First-principles data

Q: What does HSE03 give for trigonal Co2NiSi2 (No. 156)?
A: The C33 is 449.2 GPa, the C44 is 69.47 GPa, the Poisson's ratio from the Hill-averaged bulk and shear moduli is 0.319, the longitudinal sound speed in the polycrystalline material is 7.048 km/s, the aggregate shear-wave velocity VS is 3.636 km/s and the elastic-constant Debye temperature TD is 537.8 K.

Q: What does GGA-PBEsol give for tetragonal Cs2MgPbSe4 (No. 121)?
A: The volume is 32.5 Å3/atom.

Task: estimate the LDA+U result for NaFeO3 (R-3).
Answer: computed band-gap energy 1.43 eV

Q: What does PBEsol+D3 give for HgGeF6 (R-3)?
A: The elastic-constant Debye temperature TD is 231.9 K.